{"compound": "trigonal ditungsten carbide", "space_group": "P-31m", "system": "interstitial Nb diffusion", "method": "r²SCAN", "Bader charge of Nb (in the lowest state) [e]": 1.36, "magnetic moment of Nb (in the lowest state) [μB]": 0, "relaxation volume (in the lowest state) [Å³]": 18.9, "shortest Nb-C distance (in the lowest state) [Å]": 2.15, "shortest Nb-W distance (in the lowest state) [Å]": 2.75}